Calculated properties

r²SCAN+U predicts that the (11-20) surface plane of O6Ta3Ti (R-3, #148) (O termination above O (out of TaO2), TaO (out of TaO2) and TaO, from the bulk band edges) has an ionisation energy of 5.15 eV. DD-RSH-CAM gives S on As's site in Ca5Ga2As6 (Pbam) (site 4h at 0.16 0.1 0.5) (remark: further charges may be stable) a (+/-) charge transition level above the VBM of 0.66 eV and a (+/-) charge transition level below the CBM of 0.09 eV. HSE06 gives a La-on-Hf substitution neighboring a F interstitial in m-HfO2 (remark: the host may rearrange around La_Hf–F_i(+1); a lower state of La_Hf–F_i(+1) may be missing; F_i(+1) can rearrange into a lower defect; F_i can rearrange into a lower defect) a binding energy of the complex (positive if bound) for (La_{Hf}-F_{i})^+ from La_{Hf}^0 + F_{i}^+ of 2.32 eV. HSE06 predicts that N on O's site next to interstitial H in MgO (Fm-3m) (remark: N_O–H_i(+4) may not be converged) has a (4+/+) charge transition level above the VBM of 0.06 eV and a (4+/+) charge transition level below the CBM of 6.49 eV. r2SCAN gives the (111) surface plane of B2 CdGd (Gd termination above Cd) a work function φ of 2.62 eV. HSE06 gives a S-on-F substitution in F6InY (Fm-3m, #225) (remark: further charges may be stable) a (3+/+) charge transition level above the VBM of 2.32 eV, a (3+/+) charge transition level below the CBM of 5.97 eV, a (+/0) charge transition level above the VBM of 3.86 eV, a (+/0) charge transition level below the CBM of 4.43 eV, a (0/-) charge transition level above the VBM of 5.14 eV and a (0/-) charge transition level below the CBM of 3.16 eV. HSE06 gives the (1-10) surface plane of Al2Cs2O9P2 (P-1, #2) (O termination above Cs and P, from the bulk band edges) an ionisation energy of 8.00 eV. r²SCAN+rVV10 predicts that the (110) surface plane of Cd2HgSeTe2 (Cmc2_1, #36) (HgCdTeSe termination above Cd) has a scalar surface stress ½ Tr f (positive if tensile) of 0.2 N/m. r²SCAN+rVV10 gives the (100) surface plane of As2CuIn3Se2 (P-4m2, #115) (In2AsSe termination above CuInAsSe) a work function φ of 3.97 eV. r2SCAN predicts that the (001) surface plane of ClDyMoO4 (C2/m, #12) (O termination above Mo) has a Δz of surface O (positive away from the slab center) of -0.09 Å. r2SCAN predicts that the (010) surface plane of GaLiO4Si (Pna2_1, #33) (Li (out of LiGa) termination above O, SiO2, O, Ga (out of LiGa) and LiGa, from the bulk band edges) has an EA of 2.69 eV. r²SCAN+rVV10 predicts that CaO3Sn2 (Pnma, #62) has an energy above the ground-state hull of 114 meV/atom, a cohesive energy of the solid of 4.98 eV atom⁻¹, a D_calc of 5.03 g/cm3 and a DFT+SOC formation energy of -2.028 eV atom⁻¹.